formula & symmetry & functional & result \\
\hline
TaNi4B2 & No. 65 & r2SCAN meta-GGA & Vzz at the Ta nucleus -10.1 ×10²¹ V/m²; (Vxx − Vyy)/Vzz at the Ta site 0.17; magnitude of e²qQ/h at the Ta site 772 MHz; highest pure quadrupole resonance frequency of tantalum 165 MHz; Vzz at the B nucleus -0.32 ×10²¹ V/m²; (Vxx − Vyy)/Vzz at the B site 0.07 \\
Sc2MnRh3 & No. 65 & r2SCAN meta-GGA & magnetic moment 0.8 μB/atom \\
BiSc2NbO8 & No. 65 & HSE06 hybrid DFT & calculated direct gap Eg^dir 1.86 eV; calculated band gap with SOC 1.90 eV; calculated spin-orbit-corrected direct band-gap energy 1.90 eV \\
Zr4AgC3 & No. 194 & r2SCAN meta-GGA & magnetic moment 0.1 μB/atom \\
C9H13N3O & No. 2 & r2SCAN+rVV10 & 2p-projected electron count per C site in the occupied bands 2.7; centre of gravity of the occupied C 2p states with respect to the top of the valence band -5.32 eV; 1s-projected electron count per H site in the occupied bands 0.6; centre of gravity of the occupied H 1s states with respect to the top of the valence band -6.32 eV; 2p-projected electron count per O site in the occupied bands 4.7; centre of gravity of the occupied O 2p states with respect to the top of the valence band -4.27 eV \\
Ni2Rh2IrPt2 & No. 12 & r2SCAN + spin-orbit coupling & magnetocrystalline anisotropy constant 6.60 MJ/m³; magnetic anisotropy ΔE 0.78 meV per magnetic atom; magnetocrystalline anisotropy field μ₀H_A 33 T; κ (magnetic hardness) 5.68; upper limit of the energy product 51 kJ/m³; spin-only magnetisation 0.51 T \\
Bi6AmO12 & No. 148 & r2SCAN meta-GGA & magnetic moment 0.2 μB/atom \\
LaMnRhP2 & No. 119 & r2SCAN meta-GGA & relative change in magnetic moment per unit volumetric strain, (dM/M)/(dV/V) 0.53; incompressibility K 96.3 GPa \\
Ti6Ru7Al16 & Fm-3m & r2SCAN meta-GGA & relative change in magnetic moment per unit volumetric strain, (dM/M)/(dV/V) 1.03; incompressibility K 152 GPa \\
ScTaGa & No. 129 & r2SCAN meta-GGA & ΔEf -0.4 eV atom⁻¹ \\
Li2VO(SO4)2 & I4cm & r2SCAN+U & n-type DOS effective mass 15 m0; CB effective density of states at 300 K 1.5e+21 cm⁻³; splitting between the lowest CB and the next like-spin CB 0.00 eV; DOS effective mass m*_DOS (holes) 35 m0; effective density of states for holes at T = 300 K 5.3e+21 cm⁻³; separation of the two highest valence bands in the VBM spin channel 1.05 eV \\
TaNb2Zn & P4/mmm & r2SCAN meta-GGA & calculated VBM–CBM gap 0.0 eV \\
MgAgGa6 & No. 65 & r2SCAN meta-GGA & Ag 4d projected DOS at the Fermi level (states/eV per Ag atom) 0.061; Ga 4s projected DOS at the Fermi level (states/eV per Ga atom) 0.10; Ga 4p projected DOS at the Fermi level (states/eV per Ga atom) 0.31 \\
BaAs2O6 & No. 15 & r2SCAN meta-GGA & electron effective mass along [010] 0.47 m0; electron m* at 3° relative to the c axis 0.48 m0; electron eff. mass (3° off the (100) normal) 0.70 m0 \\
YScV2O8 & No. 119 & r2SCAN meta-GGA & bulk elastic modulus 149 GPa \\
BaAgAu4In2 & No. 166 & r2SCAN meta-GGA & N(EF) with SOC 0.38 per eV per atom \\